First-principles data

orthorhombic SiGe in Pmma, Ga_Ge (next to 2 Ge and 2 Si), 1 in 16
functional: PBEsol
remark: doubtful: it includes the strain energy of another functional's geometry
substitution energy: 0.42 eV

HfTiC in R3m, (11-20) surface, 6.3 Å film
functional: vdW-DF-C09
surface formation energy: 3.29 J/m²